We ran r²SCAN+rVV10 with HSE06 band edges on Pnma Bi2S3(100) on P4/nmm LaOF(100) and found that its hole barrier from Bi2S3 into LaOF is 1.00 eV.
When P4/mmm MnIr(112) on Fm-3m UN2(110) is calculated with r²SCAN+rVV10 with HSE06 band edges (remark: this method failed a lab check: a barrier's change between two metals on one substrate), the n-type Schottky barrier height is 0.23 eV and the p-type Schottky barrier height is 1.11 eV.
We ran r²SCAN with HSE06 band edges on an AuCu3/3C-SiC(100) Schottky junction (remark: this method failed its lab check) and found that its n-type Schottky barrier height is 0.61 eV and its p-type Schottky barrier height is 1.61 eV.
We ran r²SCAN+rVV10 with HSE06 band edges on ML h-BN supported on Cu(100) and found that its n-type Schottky barrier height is 2.675 eV and its p-type Schottky barrier height is 2.945 eV.
We ran DFT (r2SCAN) on a MgCu2/SiGe(110) Schottky junction and found that its interface energy per unit area is 0.77 J m⁻².
When the GaSb/Mg0.5625Cd0.4375Se interface on a (110) GaSb substrate is calculated with HSE06 with spin–orbit coupling (remark: this method failed a lab check: barrier for electrons), the electron barrier from GaSb into Mg0.5625Cd0.4375Se is -0.252 eV.
We ran HSE06 with spin–orbit coupling on the AlP0.5625As0.4375/GaAs0.625P0.3125Sb0.0625 interface on a (001) GaAs substrate and found that its electron barrier from AlP0.5625As0.4375 into GaAs0.625P0.3125Sb0.0625 is 0.289 eV, its hole barrier from AlP0.5625As0.4375 into GaAs0.625P0.3125Sb0.0625 is -0.744 eV, its computed band gap E_g of AlP0.5625As0.4375 is 1.902 eV and its computed band gap E_g of GaAs0.625P0.3125Sb0.0625 is 1.447 eV.
We ran r²SCAN+rVV10 with HSE06 band edges on the tetragonal CuInTe2(110)/cubic ZnTe(110) heterojunction and found that its hole barrier from CuInTe2 into ZnTe is 0.39 eV.
We ran hybrid DFT (HSE06) on interstitial chlorine impurity at the interface between Mo(110) and 4H-SiC(0001) (1.22×10¹⁴ per cm²) (remark: another sort of site lies lower; the cell has a built-in field; an idealized interface; the same calculation in r2SCAN failed its lab check on Si and Ge) and found that its n-type Schottky barrier Φ_Bn is 1.55 eV and its hole Schottky barrier height is 1.59 eV.
When ML ZrS2 supported on Co(10-10) is calculated with r²SCAN+rVV10, the unrelaxed work of separation W_sep is 1.689 J m⁻², the equilibrium interlayer distance d_eq is 1.618 angstrom, the WF of the contact is 4.799 eV and the vacuum level (VL) shift due to the added sheet is 0.349 eV.
When a tetragonal MoSi2(001) contact to cubic Rb2PbCl6(100) is calculated with r²SCAN+rVV10 with HSE06 band edges (remark: this method failed a lab check: a barrier's change between two metals on one substrate), the n-type Schottky barrier height is 0.37 eV and the p-type Schottky barrier height is 1.90 eV.
When the ZnSe/Zn0.5Mg0.5S0.75Se0.25 interface on a (001) GaAs substrate is calculated with HSE06 with spin–orbit coupling, the electron barrier from ZnSe into Zn0.5Mg0.5S0.75Se0.25 is 0.292 eV, the hole barrier from ZnSe into Zn0.5Mg0.5S0.75Se0.25 is 0.799 eV, the computed band gap E_g of ZnSe is 2.318 eV and the computed band gap E_g of Zn0.5Mg0.5S0.75Se0.25 is 3.410 eV.
We ran r²SCAN with HSE06 band edges on a Ti5Si3/Si(111) Schottky junction, with Ca segregated at the interface (remark: this method failed its lab check) and found that its n-type Schottky barrier height is 0.31 eV and its p-type Schottky barrier height is 0.81 eV.
We ran DFT (r2SCAN) on largely disordered AgBa on amorphous ZrO2 (remark: a learned potential made the glass) and found that its vacuum WF of the gate electrode with the dielectric removed is 2.392 eV and its unrelaxed work of separation is 2.771 J m⁻².
When the polar orthorhombic hafnia-type ZrO2(210)/Na(110) interface is calculated with r²SCAN+rVV10, the interlayer distance at the interface is 1.56 angstrom.
When Fm-3m CaF2(110) on Fm-3m Pt(110) is calculated with r²SCAN+rVV10 (remark: this method missed its lab check), the film material's bulk k-value (static, out-of-plane) is 7.05 and the bulk ε_∞ of the film material along the surface normal is 2.20.
When tetragonal CuAl2(110) on top of trigonal SrMg2Bi2(0001) is calculated with r²SCAN+rVV10 (remark: this method failed a lab check: work of separation), the work of separation W_sep is 1.43 J m⁻².
When cubic HfN(100) on top of cubic LiBr(100) is calculated with r²SCAN+rVV10 (remark: this method failed a lab check: work of separation), the work of separation W_sep is 0.49 J m⁻².
When cubic ZrO2(110) (distorted by relaxation) on top of cubic Ta(110) is calculated with r²SCAN+rVV10 (remark: an idealized interface; this method failed its lab check), the frozen-ion inverse interfacial capacitance is -2.2 m²/F and the extra SiO₂-equivalent thickness with electronic screening only is -0.8 angstrom.
We ran r²SCAN+rVV10 on hexagonal NbN(10-12) on top of cubic LaP(100) and found that its shortest nearest-neighbor distance across the interface is 2.67 angstrom and its interfacial dipole is 0.55 eV.
When ML MoSe2 supported on RuAl(110) is calculated with r²SCAN+rVV10, the unrelaxed work of separation W_sep is 1.350 J m⁻², the equilibrium interlayer distance d_eq is 2.532 angstrom, the WF of the contact is 4.888 eV and the vacuum level (VL) shift due to the added sheet is -0.319 eV.
When the β-AlGa0.75In0.25O3/β-Ga2O3 interface on a (001) β-Al0.25Ga1.75O3 substrate is calculated with a dielectric-dependent hybrid with spin–orbit coupling, the electron barrier from β-AlGa0.75In0.25O3 into β-Ga2O3 is -0.517 eV, the computed band gap E_g of β-AlGa0.75In0.25O3 is 5.753 eV and the computed band gap E_g of β-Ga2O3 is 5.102 eV.
When hexagonal Co(10-10) on top of orthorhombic PtSi(101) is calculated with r²SCAN+rVV10, the work of separation W_sep is 3.86 J m⁻², the shortest nearest-neighbor distance across the interface is 2.20 angstrom and the contact potential difference Φ(Co) − Φ(PtSi) is -0.30 eV.
We ran r²SCAN+rVV10 on the LiAlO2(100)/Ag(111) interface (remark: this method failed a lab check: a work of adhesion's change between two substrates) and found that its work of separation W_sep is 0.51 J m⁻², its work of adhesion (limited to the metal's work of cohesion) is 0.51 J m⁻² and its wetting angle θ is 126 deg.